Computed values

optB88-vdW//rev-vdW-DF2 run on reaction Ru(chd)* → Ru* + chd* on Ru(0001) precovered with 1.9 C6H6 per nm², 1.59 nm² cell, chd: 1,3-cyclohexadiene (remark: the same calculation in rev-vdW-DF2 missed its lab check on clean surfaces' barriers; the saddle is mainly another motion than the bond's breaking) finished: forward activation barrier from the adsorbed reactant = 2.42 eV, reverse activation barrier from the separately adsorbed products = 1.84 eV
rev-vdW-DF2 run on the reaction Al(CH3)2I* → Al(CH3)I* + CH3* on Mo(321) (remark: this method missed its lab check; the saddle is mainly another motion than the bond's breaking; a reactant or product has no intact minimum; further bonds break past the saddle) finished: forward activation barrier from the adsorbed reactant = 0.04 eV, ETS − E(gas-phase reactant) = -3.09 eV